{"compound": "dissociative electron attachment to gas-phase CF3CH2OH yielding H⁻ and OCH2CF3", "system": "parent molecule: 2,2,2-trifluoroethanol", "method": "r2SCAN-D4//ωB97X-D3(BJ)", "remark": "not checked against measurements", "thermodynamic threshold (T = 0 K) [eV]": 3.59}
{"compound": "gas-phase dissociative ionization e⁻ + Ta(NEt)F3 → Ta(NEt)F2 + F⁺ + 2 e⁻", "method": "ωB97M-V//ωB97X-D3(BJ)", "remark": "not checked against measurements", "thermodynamic threshold (T = 0 K) [eV]": 23.91}
{"compound": "gas-phase dissociative ionization e⁻ + AlCl2(OiPr) → AlCl(OiPr) + Cl⁺ + 2 e⁻", "method": "ωB97M-V//ωB97X-D3(BJ)", "remark": "not checked against measurements", "thermodynamic threshold (T = 0 K) [eV]": 18.11}
{"compound": "electron-attachment-induced fragmentation of gaseous Au(OH) into OH⁻ and a neutral gold atom", "method": "B2GP-PLYP-D3(BJ)//ωB97X-D3(BJ)", "remark": "not checked against measurements", "thermodynamic threshold (T = 0 K) [eV]": 0.57}